With ωB97M-V//ωB97X-D3(BJ), we obtain for gaseous IrCp(CNMe) (name: (cyclopentadienyl)(methyl isocyanide)iridium) a Ir 5d share of the extra electron's orbital in the relaxed anion of 40 %, a C 2p share of the extra electron's orbital in the relaxed anion of 30 %, a Ir 6s share of the extra electron's orbital in the relaxed anion of 16 %, a N 2p share of the extra electron's orbital in the relaxed anion of 8 %, a share of the extra electron's orbital in the relaxed anion that lies outside the free atoms' occupied shells of 4 % and a root-mean-square radius of the extra electron's orbital in the relaxed anion of 2.0 Å.

With r²SCAN+rVV10, we obtain for a C atom (in C2H6In; bonded to 3 H and In; one of 2 alike) of reacted InMe3 (split into C2H6In (on O) and CH3 (on Zn)) on hydroxylated wurtzite ZnO(0001) (5.6 bridging OH/nm²) (at a coverage of 0.92/nm²) (remark: the slab has an unscreened polarization field; other products may be lower) a bond length C-H of 1.09 Å, a bond length C-In of 2.16 Å and a height above the adsorbate-free surface's top heavy atom of 3.5 Å.

Calculations on an IrAl(110)/Pca2_1-Hf$_{0.5}$Zr$_{0.5}$O$_{2}$(001)/IrAl(110) heterostructure under short-circuit boundary conditions (8 cation planes thick, ordered alloy, CsCl-type IrAl strained to fit the film, abrupt single-domain model, polarization counted from cubic fluorite, polarized from bottom to top, with one O vacancy in the outermost layer at the top interface, one per 79 Å², neutral cell) with PBEsol on r²SCAN+rVV10 geometries (remark: not checked against measurements) yield a vacancy formation energy (relative to O2 at 0 K, uncorrected) of 3.65 eV.

With r²SCAN, we obtain for B_i in amorphous WN (largest-void insertion with ionic relaxation, mean of the per-site values) (remark: a learned potential made the glass) a Bader charge of B (at the easiest hop's saddle) of 1.36 e, a Bader volume of B (at the easiest hop's saddle) of 4.1 Å³, a magnetic moment of B (at the easiest hop's saddle) of 0.0 μB and a distance from B to its nearest atom (at the easiest hop's saddle) of 1.42 Å.

With r²SCAN on r²SCAN+rVV10 geometries, we obtain for a Si atom (bonded to 2 N and 2 C) of intact adsorbed SiMe2(NMe2)2 on hydroxylated monoclinic ZrO$_{2}$(-111) surface (4.5 bridging OH/nm²) (at a coverage of 0.75/nm²) (remark: a bond of the surface opens) a Bader charge of Si (ground state) of 2.90 e, a Bader charge of Si (with the core hole, counting its charge) of 2.28 e and an adsorbate's gain of Bader electrons with the core hole (which overstates the charge transfer) of 0.14.

With r²SCAN-D4//ωB97X-D3(BJ), we obtain for the fragmentation of an isolated Ru(OH)$_{2}$ molecule into Ru(OH)⁻ and OH upon electron attachment (remark: not checked against measurements; a ground state's spin is unsure) a thermochemical threshold energy at 0 K of 3.03 eV.

Calculations on a free-standing 0.78 nm diameter [110] nanowire of RuSi (Pm-3m) (16 atoms per repeat, as Ru8Si8, 300 K, current along the wire) with r²SCAN (remark: not checked against measurements; magnetic here, unlike the bulk, perhaps spuriously) yield a ballistic conductance of 4.65 G₀, a ballistic conductance per cross-sectional area of 0.749 ×10¹⁵ S/m², a ratio to the bulk's ballistic conductance per area of 1.74, a ratio to the bulk's conductivity (at the same constant relaxation time) of 0.848 and a share of the ballistic conductance in the majority spin channel of 48 %.

Calculations on C$_{2}$H$_{2}$ on Si-terminated TaSi$_{2}$(10-12) with rev-vdW-DF2 (remark: this method missed its lab check on binding energies) yield a harmonic free energy of adsorption at 10 Pa (200 °C) of -1.34 eV, a harmonic free energy of adsorption at 10 Pa (300 °C) of -1.08 eV and a harmonic free energy of adsorption at 10 Pa (400 °C) of -0.82 eV.

Calculations on the reaction Si-H* + SiH3Cl → Si-SiH3* + HCl on H-passivated Si(110) with a single H bonded to every outermost Si atom (in-plane cell area 1.25 nm², pressure of the gas 10 Pa) with transition-state theory on ωB97M-V//r²SCAN+rVV10 (remark: r2SCAN+rVV10 missed its lab check on sticking probabilities; with estimated vibrations) yield a log10 of the net rate per site in s⁻¹, ignoring competing reactions (150 °C) of -26.8, a log10 of the net rate per site in s⁻¹, ignoring competing reactions (250 °C) of -21.6, a log10 of the net rate per site in s⁻¹, ignoring competing reactions (350 °C) of -17.9 and a log10 of the net rate per site in s⁻¹, ignoring competing reactions (450 °C) of -15.3.

Calculations on cyclo[CH$_{2}$CH$_{2}$CH$_{2}$CH$_{2}$CHCH] on Si-terminated tetragonal MoSi$_{2}$(112) with optB88-vdW//rev-vdW-DF2 (remark: the same calculation in rev-vdW-DF2 missed its lab check on binding energies) yield a harmonic free energy of adsorption at 10 Pa (200 °C) of 0.09 eV, a harmonic free energy of adsorption at 10 Pa (300 °C) of 0.37 eV and a harmonic free energy of adsorption at 10 Pa (400 °C) of 0.65 eV.

With LDA on r²SCAN+rVV10 geometries, we obtain for a metal-ferroelectric-metal stack of (001)-oriented P4mm KNbO$_{3}$ and Au(001) electrodes at zero bias (17 cation planes thick, ending in KO, fcc Au strained to fit the film, abrupt single-domain model) (remark: not checked against measurements; a band edge is near the Fermi level in r2SCAN+rVV10, so carriers may spill into the film) an out-of-plane electric field in the film (negative if it opposes the polarization) of -1.1 MV/cm.

Calculations on the reaction Si-O + HF → Si-F + H-O of one molecule with one Si-O bond in porous organosilicate glass (SiCOH) with two methyl groups to three Si (modelled as Si27C18O45H54) (at one 1.62 Å bond picked for a low transition state, with the attacked Si bonded to 3 O and 1 C, and the leaving O to 2 Si at an angle of 136° to the bond, in the product) with r²SCAN+rVV10 (remark: the glass is a bond-switching model) yield a Bader charge of the attacked Si of 3.15 e, a Bader charge of the leaving O of -1.48 e, a Bader charge of the molecule's F of -0.86 e and a Bader charge of the transferred H of 0.66 e.

Calculations on the gas-phase reaction Fe(dmae)2 → Fe(dmae) + dmae (dmae: 2-dimethylaminoethoxo) with a collision-limit estimate on ωB97M(2)//PBE0-D3(BJ) (remark: not checked against measurements; the functionals disagree widely; a ground state's spin is unsure) yield a log10 of an upper bound on the high-pressure rate constant in s⁻¹ (200 °C) of -30.0, a log10 of an upper bound on the high-pressure rate constant in s⁻¹ (300 °C) of -21.1 and a log10 of an upper bound on the high-pressure rate constant in s⁻¹ (400 °C) of -14.8.

With HSE06 + Boltzmann transport with a constant mean free path, we obtain for L12 ZrPt$_{3}$ (Pm-3m, No. 221) (r2SCAN-relaxed structure) (remark: the same calculation in r2SCAN missed its lab check; the mean Hall coefficient's sign depends on the scattering that is assumed) an ordinary weak-field Hall coefficient at 295 K (negative if electron-like) of -19.8 ×10⁻¹⁰ m³/C.

Calculations on Hf on Ga's site in beta-Ga2O3 (C2/m) (on the 4i site with 6 O neighbours at a mean 2.00 Å) with r²SCAN with HSE06 band edges (remark: a further charge may be stable; this method missed its lab check) yield a highest stable charge of 1 e and a lowest stable charge of 0.00 e.

With r²SCAN+rVV10, we obtain for Bi adatom on free-standing graphene with a F-passivated six-atom pore (one ring missing), one F on each of the 6 rim atoms (as adsorbed) a Bader charge of Bi of 0.03 e, a Hirshfeld moment of Bi of 2.91 μB, a net spin moment of 3 μB and a shortest Bi-F distance of 3.64 Å.

Calculations on CO* dissociation to C* and O* on the Ru(10-15) surface in the presence of preadsorbed oxygen (14.8 atoms/nm²) (surface cell area 1.35 nm²) with r²SCAN+rVV10//rev-vdW-DF2 (remark: the same calculation in rev-vdW-DF2 missed its lab check on clean surfaces' barriers; the barrier may be too high, as the path starts above the reactants' lowest state; the surface itself rearranges; the layer rearranges into a higher form than its reference, and a lower one may exist; the search may have missed a lower arrangement of the layer) yield an activation barrier from the adsorbed reactant of 3.49 eV, an energy of the transition state relative to the gas-phase reactant of 2.01 eV and an energy of the transition state less that on the clean surface, both relative to the gas of 3.47 eV.

Calculations on the gas-phase dissociative ionization e⁻ + SiCl3Br → SiCl2Br⁺ + Cl + 2 e⁻ with ωB97M-V//ωB97X-D3(BJ) (remark: not checked against measurements) yield a thermochemical threshold energy at 0 K of 12.35 eV.

Calculations on polar orthorhombic (Pca21) HfO2 with Ca on 3.12% of the cation sites and compensating vacancies on 1.56% of the O sites (clamped to the polar phase's (001) plane at -2% biaxial strain, in its own lowest orientation, one quasi-random Hf31CaO63 cell) with r²SCAN+rVV10 (remark: not checked against measurements) yield an energy relative to the polar Pca21 film of -25.2 meV per formula unit.

Calculations on an O atom (neighbours Ga at 1.83 Å (which has 4 O), Zn at 1.90 Å (4 O), In at 2.17 Å (5 O)) in amorphous InGaZnO4 (defect-free, quenched sample 4, 1 eV broadening, energy scale calibrated to ZnO's measured peak) with LAK with a full core hole on r²SCAN geometries (remark: such values missed their lab check; a learned potential made the glass) yield an onset of the O K-edge absorption (where the cross-section reaches 0.25 Mb) of 532.00 eV, a centroid of the O K-edge absorption (over 528 to 548 eV) of 538.12 eV, a peak energy of the O K-edge absorption (1st of 2 peaks) of 534.5 eV and a peak energy of the O K-edge absorption (2nd of 2 peaks) of 545.2 eV.

With HSE06 (relaxed in HSE06), we obtain for Cl_O in amorphous In-Ga-Zn-O (In:Ga:Zn = 1:4:1) (E$_{F}$ = E$_{C}$, μ = ½E(Cl$_{2}$) and ½E(O$_{2}$), site with original d(O–Ga) = 1.82 Å, d(O–Zn) = 1.96 Å, d(O–In) = 2.08 Å) (remark: a learned potential made the glass; not checked against measurements; one site in one model) a formation energy (charge +1) of 2.22 eV.

Calculations on scission of surface-bound CH$_{3}$N(CH$_{2}$)NH$_{2}$ into surface-bound CH$_{3}$NCH$_{2}$ and NH$_{2}$ on Mo(110) with RPBE//rev-vdW-DF2 yield an activation barrier from the adsorbed reactant of 0.33 eV.

With HSE06 ΔSCF on r²SCAN geometries, we obtain for a hydroxyl's O at interstitial H (charge -1; with two electrons trapped on metals) in amorphous Ga-Zn mixed oxide with a molar Ga-to-Zn ratio of 2:1 (remark: a learned potential made the glass; most sites include a lasting rearrangement of the glass; most sites are probably less stable than at charge +1) a scatter (1σ) of the core-level O 1s binding-energy shift (over 6 sites) of 0.52 eV.

With r²SCAN, we obtain for a Zn atom (bonded to 4 O; 2.52 Å from the defect) at interstitial H (charge -1; as a hydroxyl; nearest metals Ga at 2.4 Å, Zn at 2.5 Å, Zn at 2.5 Å, Zn at 2.6 Å and Zn at 3.0 Å) in amorphous Ga-Zn oxide (Ga:Zn = 1:2) (remark: such values missed their lab check; a learned potential made the glass; it may ionize in a larger cell; metals trap two of the electrons, and in HSE06 such forms are almost never as stable as charge +1) a quadrupole coupling C_Q of ⁶⁷Zn of -14.9 MHz and a field-gradient asymmetry η of 0.70.